{"formula": "HfIr2Ga", "sg": "I4/mmm", "case": "-2.4% biaxial strain in the (001) plane", "xc": "vdW-DF-cx", "average DOS within approximately ±0.2 eV of the Fermi level [states/eV per atom]": 0.302, "mean Fermi velocity ⟨vF⟩ [10⁵ m/s]": 7.718, "strain-induced change in total energy [meV atom⁻¹]": 18.20, "mean in-plane stress σ∥ (positive = tensile) [GPa]": -7.268}